{"compound": "Sn substituting for Ti in amorphous Ti42Si8N50", "system": "site average", "method": "r²SCAN", "remark": "not checked against measurements; a learned potential made the glass; some hops differ from the host atom's; other atoms move most in some hops; sites were chosen for an easy hop of the host's atom", "difference in vacancy-mediated diffusion activation energy from Ti self-diffusion, taken as barrier difference less vacancy binding energy [eV]": -1.04}
{"compound": "Sn on Ti's site in amorphous TiSi", "system": "mean over sites", "method": "PBEsol on r2SCAN geometries", "remark": "not checked against measurements; a learned potential made the glass; other atoms move most in some hops; some hops end in hardly any well; some hops differ from the host atom's; sites were chosen for an easy hop of the host's atom", "difference in vacancy-mediated diffusion activation energy from Ti self-diffusion, taken as barrier difference less vacancy binding energy [eV]": -0.56}
{"compound": "Cu substituting for Ti in amorphous TiSi", "system": "site average", "method": "r²SCAN", "remark": "not checked against measurements; a learned potential made the glass; other atoms move most in some hops; some hops differ from the host atom's; sites were chosen for an easy hop of the host's atom", "difference in vacancy-mediated diffusion activation energy from Ti self-diffusion, taken as barrier difference less vacancy binding energy [eV]": -0.66}
{"compound": "Cu substituting for Ti in amorphous Ti42C17N41", "system": "site average", "method": "RPBE on r2SCAN geometries", "remark": "not checked against measurements; a learned potential made the glass; some hops end in hardly any well; some hops differ from the host atom's; sites were chosen for an easy hop of the host's atom", "difference in vacancy-mediated diffusion activation energy from Ti self-diffusion, taken as barrier difference less vacancy binding energy [eV]": -1.06}
{"compound": "Ag substituting for Ti in amorphous Ti42Si8N50", "system": "site average", "method": "PBEsol on r2SCAN geometries", "remark": "not checked against measurements; a learned potential made the glass; some hops differ from the host atom's; other atoms move most in some hops; sites were chosen for an easy hop of the host's atom", "difference in vacancy-mediated diffusion activation energy from Ti self-diffusion, taken as barrier difference less vacancy binding energy [eV]": -0.66}
{"compound": "Al substituting for Ti in amorphous TiSi", "system": "site average", "method": "r²SCAN", "remark": "not checked against measurements; a learned potential made the glass; some hops end in hardly any well; some hops differ from the host atom's; sites were chosen for an easy hop of the host's atom", "difference in vacancy-mediated diffusion activation energy from Ti self-diffusion, taken as barrier difference less vacancy binding energy [eV]": -0.62}
{"compound": "In substituting for Ti in amorphous Ti42C17N41", "system": "site average", "method": "PBEsol on r2SCAN geometries", "remark": "not checked against measurements; a learned potential made the glass; some hops differ from the host atom's; some hops end in hardly any well; sites were chosen for an easy hop of the host's atom", "difference in vacancy-mediated diffusion activation energy from Ti self-diffusion, taken as barrier difference less vacancy binding energy [eV]": -1.51}
{"compound": "Ag substituting for Ti in amorphous Ti47N33O20", "system": "site average", "method": "r²SCAN", "remark": "not checked against measurements; a learned potential made the glass; some hops don't start from their lowest state; some hops differ from the host atom's; only 2 sites gave a value; sites were chosen for an easy hop of the host's atom", "difference in vacancy-mediated diffusion activation energy from Ti self-diffusion, taken as barrier difference less vacancy binding energy [eV]": -0.36}